Formula & Space group & Case & Theory & Remark & Result \\
\hline
La3ZnGaSe7 & P63 & Zr on La's site, in the growth that favours it most & r2SCAN+rVV10 with HSE06 band edges & further charges may be stable & ΔE$_f$(q = +1) with the Fermi energy at the VBM 0.46 eV; ΔE$_f$(q = 0) with the Fermi energy at the VBM 1.96 eV; ΔE$_f$(q = -1) with the Fermi energy at the VBM 3.91 eV; ΔE$_f$(q = -2) with the Fermi energy at the VBM 5.85 eV; ΔE$_f$(q = -3) with the Fermi energy at the VBM 8.43 eV \\
AlVO$_4$ & P$\bar{1}$ & O vacancy, 2i site at (0.16, 0.37, 0.67), under the growth conditions most favorable for the defect & r2SCAN with HSE06 band edges & further charges may be stable & ΔE$_f$(q = +2) with the Fermi energy at the VBM -1.69 eV; ΔE$_f$(q = +1) with the Fermi energy at the VBM 0.41 eV; ΔE$_f$(q = 0) with the Fermi energy at the VBM 3.96 eV \\
orthorhombic perovskite BaZrS$_3$ & - & antisite Zr on the Ba sublattice, in the growth environment that most promotes this defect & r2SCAN+rVV10 with HSE06 band edges & further charges may be stable & ΔE$_f$(q = +2) with the Fermi energy at the VBM -2.29 eV; ΔE$_f$(q = +1) with the Fermi energy at the VBM -0.49 eV; ΔE$_f$(q = 0) with the Fermi energy at the VBM 1.31 eV \\
Bi$_5$O$_7$(NO$_3$) & P2$_1$/c & O vacancy, 4e (0.48, 0.74, 0.72), μ$_i$ from equilibrium with the host's decomposition phases & r2SCAN with HSE06 band edges & further charges may be stable & ΔE$_f$(q = +2) with the Fermi energy at the VBM -1.62 eV; ΔE$_f$(q = +1) with the Fermi energy at the VBM 0.87 eV; ΔE$_f$(q = 0) with the Fermi energy at the VBM 3.33 eV \\